{"formula": "Mg6ZnAlSbTe7", "sg": "Pmn21", "xc": "a search for surface states (r2SCAN+rVV10)", "remark": "may differ on a face or cut of like energy", "semilocal-DFT surface bandgap [eV]": 1.92}
{"formula": "Ba₂HfSnO₆", "sg": "Fm3̄m", "xc": "a search for surface states (r2SCAN)", "semilocal-DFT surface bandgap [eV]": 2.62}
{"formula": "ZnSO₄", "sg": "P2₁2₁2₁", "xc": "a search for surface states (r2SCAN)", "semilocal-DFT surface bandgap [eV]": 4.32}
{"formula": "GaPO₄", "sg": "I4̄", "xc": "a search for surface states (r2SCAN)", "remark": "may differ on a face or cut of like energy", "semilocal-DFT surface bandgap [eV]": 3.90}